Compound  Symmetry  Method  Lattice parameter along the a axis [Å]  Unit-cell parameter b [Å]  Unit-cell parameter c [Å]  Density ρ [g cm⁻³]  Average distance from each atom to its closest neighbor [Å]  Minimum first-shell coordination distance d_min of Si [Å]
orthorhombic ordered Si0.5Ge0.5  No. 38  HSE06  3.931  7.855  11.10  3.906  2.394  2.378